DFT results

GGA-PBEsol gives Ge substituting for Al (site 1 of 2) in ScInAl2O6 (R3) (1 in 8) (remark: doubtful: it includes the strain energy of another functional's geometry) an energy of substitution of 5.59 eV.
GGA-PBEsol gives a Ga_Si center (site 2 of 4) in Si3C2Ge (Pmm2) (1 in every 12 substituted) an energy of substitution of -0.30 eV.
PET-OMat-S (machine-learned potential) gives Au substituting for Co (next to 2 Co, 2 Pt and 6 Si) in Co2PtPdSi4 (Pm) (1 in 8) an energy of substitution of 1.78 eV.
PET-OMat-S (machine-learned potential) gives W substituting for Zr in ZrTe5 (Cmcm) (1 in 6) (remark: doubtful: it includes the strain energy of another functional's geometry) an energy of substitution of 3.70 eV.
GGA-PBE gives a Hf_W center in WGe2 (tungsten digermanide) (Immm) (+0.8% (100) epitaxial strain, dopant fraction 1/9) an energy of substitution of -1.20 eV.
SevenNet-0 (machine-learned potential) predicts that a P_S center (site 4 of 4) in NbWMo2S8 (Pmm2) (1 in every 16 substituted) (remark: doubtful: it includes the strain energy of another functional's geometry) has an energy of substitution of 0.76 eV.
AM05 gives an As_P center (site 2 of 6) in InGaP2 (Cm) (1 in every 18 substituted) (remark: doubtful: it includes the strain energy of another functional's geometry) an energy of substitution of 0.14 eV.
MACE-MPA-0 (machine-learned potential) predicts that Al substituting for Si (4-fold site) in Si2CGe (Pmn21) (1 in 16) has an energy of substitution of -0.57 eV.
GGA-PBE predicts that an Au_Pd center (next to 5 Pd and 5 Ti) in Ti3Pd5 (P4/mmm) (1 in every 20 substituted) has an energy of substitution of 0.11 eV.
GGA-PBEsol predicts that a Pb_Lu center in A-type lutetium oxide (P-3m1) (-1.5% (0001) epitaxial strain, dopant fraction 1/12) has an energy of substitution of 7.26 eV.
MACE-MPA-0 (machine-learned potential) gives a Mo_Fe center (site 3 of 3) in Fe7Ru (P-6m2) (1 in every 21 substituted) an energy of substitution of -0.20 eV.
GGA-PBE gives an Al_Si center (site 2 of 2) in Pd2Si (palladium silicide) (P31m) (1 in every 9 substituted) an energy of substitution of -0.03 eV.
DFT-LDA predicts that B substituting for Zn in Cu2ZnGeSe4 (I-4) (1 in 4) has an energy of substitution of 2.39 eV.
r2SCAN meta-GGA predicts that a P_S center (next to 1 Mg and 3 Zn) in Mg2CdZnS4 (R3m) (1 in every 16 substituted) has an energy of substitution of 2.74 eV.
GGA-PBEsol gives an Al_Si center (next to 4 C) in SiC (silicon carbide) (Pmma) (1 in every 16 substituted) an energy of substitution of -0.03 eV.
GGA-PBE predicts that a Se_P center in hexagonal lithium phosphide (1 in every 6 substituted) (remark: doubtful) has an energy of substitution of -0.27 eV.
DFT-LDA predicts that a Sc_Hf center in rock-salt hafnium carbide (1 in every 16 substituted) has an energy of substitution of 1.10 eV.
DFT-LDA gives vanadium replacing niobium (site 1 of 2) in Nb3Sb (P4_2/mmc) (-2.4% (001) epitaxial strain, dopant fraction 1/24) an energy of substitution of 0.16 eV.
GGA-PBE predicts that a Cu_Pt center in fcc platinum (1 in every 27 substituted) has an energy of substitution of -0.46 eV.
SCAN gives O substituting for N (site 3 of 4) in α-Si3N4 (P31c) (1 in 16) (remark: doubtful: it includes the strain energy of another functional's geometry) an energy of substitution of 1.13 eV.
PBE+D3(BJ) predicts that a Bi_Mo center (site 1 of 3) in WMo3S2Se6 (Cm) (1 in every 6 substituted) has an energy of substitution of 5.35 eV.
r2SCAN meta-GGA gives a N_O center (next to 2 Ir and 1 Ru) in RuIrO4 (Cmmm) (-1.5% biaxial strain in the (100) plane ({110} in the parent tetragonal cell), 1/16 doping) (remark: doubtful: it includes the strain energy of another functional's geometry) an energy of substitution of 2.17 eV.
DFT-LDA predicts that a Zn_Al center in zinc-blende aluminum phosphide (F-43m) (1 in every 16 substituted) (remark: doubtful: it includes the strain energy of another functional's geometry) has an energy of substitution of 1.64 eV.
PET-OMat-S (machine-learned potential) predicts that P substituting for B in Mo3B2 (P4/mbm) (1 in 12) has an energy of substitution of 0.60 eV.